| formula | symmetry | case | method | density of states within about 0.2 eV of the Fermi level [states/eV per atom] | spin polarisation near the Fermi level [%] | largest spin moment on one atom [μB] | mean in-plane stress, positive in tension [GPa] |
|---|---|---|---|---|---|---|---|
| PtCo₃Fe₂ | No. 65 | +1.6% biaxial strain in the (100) plane | PBEsol | 0.900 | -65.80 | 2.749 | 6.480 |